First-principles data

[hybrid DFT (HSE06)] Cd3S2Te (space group Fdd2): calculated max. energy gap near E_F = 1.641 eV, calculated E_gap (HOMO-LUMO) = 1.641 eV
[PBEsol+DMFT] tetragonal Sc4TiIn5 (space group P4/mmm, tetragonal): maximum PM-phase persistent d-shell moment = 0.484 Bohr magnetons, maximum equal-time d-shell moment = 1.713 Bohr magnetons, QP mass enhancement = 1.087